- one fluorine atom introduced into the amorphous W64B20N16 structure, in one simulation cell, at the energetically most favorable site, 2.12, 2.25 and 2.39 Å from neighboring W atoms: r²SCAN (remark: a most stable site has a host atom moved to another place, and a lower one may have been missed; a learned potential made the glass) F vib. freq. (lowest of 3, fixed host) 225 cm^-1, F local vibrational mode (LVM) frequency (middle of three, fixed host) 244 cm^-1, wavenumber of the highest of three localised fluorine modes in a rigid host 409 cm^-1
- subsurface interstitial F under the Si-terminated TaSi2(10-12) surface, the most weakly bound atom of an adsorbed layer of 9.8 F atoms/nm² (10 per cell), with the others left on the surface, most stable site up to 2.15 Å deep: rev-vdW-DF2 (remark: the layer reconstructs the surface, and other reconstructions may be lower; metastable, as a structure with a displaced host atom lies over 1 eV lower) frozen-host frequency of the lowest-lying of the three vibrational modes of the fluorine atom 273 cm^-1, median of the three fluorine vibration frequencies in the rigid-lattice approximation 292 cm^-1, wavenumber ν̃ of the highest of three localised fluorine vibrations in a static lattice 389 cm^-1